| crystal | functional | remark | energy of the defect at the boundary minus that of the same defect in bulk CuAl2 [eV] |
|---|---|---|---|
| diffusion of the Cu vacancy along the (211) twin boundary in θ-CuAl2 | r²SCAN | not checked against measurements | -0.34 |